Computed values

Q: What does HSE06+D3(BJ) give for an S vacancy near the interface between amorphous SiO2 and monolayer MoS2, SiO2 on top (z = 1.5 Å into the ML MoS2 from interface 2, site with 3 Mo nearest neighbours) (remark: one site in one model; this method missed its lab check)?
A: The isotropic Mo-95 hyperfine coupling of the atom with the most spin (charge state -2) is 34.8 MHz.